Crystal & Symmetry & Theory & Density of states N(E) averaged over approximately EF ± 0.4 eV [states/eV per atom] & G_VRH [GPa] & Isotropic Young's modulus in the Voigt–Reuss–Hill (VRH) scheme [GPa] & max. Γ phonon freq. (computed cell) [cm⁻¹] & ΔH_mix relative to Ti3V2C5 (C2/m) and Ti3Mo2C5 (C2/m) [meV/atom] & Poisson's ratio from the Hill-averaged bulk and shear moduli \\
\hline
monoclinic Ti3VMoC5 & Cm, No. 8 & PBEsol & 0.356 & 215.6 & 522.1 & 676.8 & -2.905 & 0.211 \\